| Crystal | Space group | Case | Theory | a-axis κ_ph within one 100 nm crystallite [W/(m·K)] | Intragrain lattice thermal conductivity along b for a grain size of 100 nm [W/(m·K)] | c-axis lattice thermal conductivity of a single 100 nm grain [W/(m·K)] |
|---|---|---|---|---|---|---|
| AuSO4 | P-1 | at 300 K | r2SCAN+rVV10 | 3.1 | 1.1 | 2.1 |